compound, space group, functional, result
zircon-type europium(III) arsenate, -, r2SCAN, 4p orbital population per As atom (occupied states) 1.2; normalized first moment of the occupied As 4p projected density of states about the VBM -4.56 eV; 2p orbital population per O atom (occupied states) 4.9; normalized first moment of the occupied O 2p projected density of states about the VBM -2.18 eV
K2BaPa2O7, I4/mmm, r2SCAN, 5f orbital population per Pa atom (occupied states) 1.5; normalized first moment of the occupied Pa 5f projected density of states about the VBM -1.67 eV; 2p orbital population per O atom (occupied states) 4.8; normalized first moment of the occupied O 2p projected density of states about the VBM -1.88 eV
La3RhIn3Si2, P-62m, r2SCAN, 5d orbital population per La atom (occupied states) 2.2; normalized first moment of the occupied La 5d projected density of states about EF -2.37 eV; 4f orbital population per La atom (occupied states) 0.2; normalized first moment of the occupied La 4f projected density of states about EF -1.82 eV; 4d orbital population per Rh atom (occupied states) 8.3; normalized first moment of the occupied Rh 4d projected density of states about EF -2.39 eV
MgIrIn4, I4/mcm, r2SCAN, 5d orbital population per Ir atom (occupied states) 8.3; normalized first moment of the occupied Ir 5d projected density of states about EF -2.56 eV; 5s orbital population per In atom (occupied states) 1.2; normalized first moment of the occupied In 5s projected density of states about EF -5.47 eV; 5p orbital population per In atom (occupied states) 2.1; normalized first moment of the occupied In 5p projected density of states about EF -3.30 eV
La-Au-Sn compound La5AuSn2, Pbam, r2SCAN, 5s orbital population per Sn atom (occupied states) 1.4; normalized first moment of the occupied Sn 5s projected density of states about EF -6.99 eV; 5p orbital population per Sn atom (occupied states) 3.0; normalized first moment of the occupied Sn 5p projected density of states about EF -1.63 eV
rubidium thallium zinc fluoride (Rb2TlZn2F7), I4/mmm, r2SCAN, 3d orbital population per Zn atom (occupied states) 10; normalized first moment of the occupied Zn 3d projected density of states about the VBM -3.78 eV; 2p orbital population per F atom (occupied states) 5.8; normalized first moment of the occupied F 2p projected density of states about the VBM -2.83 eV
SrHg4F10, I4/m, r2SCAN, 5d orbital population per Hg atom (occupied states) 9.9; normalized first moment of the occupied Hg 5d projected density of states about the VBM -3.23 eV; 2p orbital population per F atom (occupied states) 5.7; normalized first moment of the occupied F 2p projected density of states about the VBM -1.91 eV
La-Ir-Zn compound La2IrZn, Amm2, r2SCAN, 3d orbital population per Zn atom (occupied states) 9.9; normalized first moment of the occupied Zn 3d projected density of states about EF -7.37 eV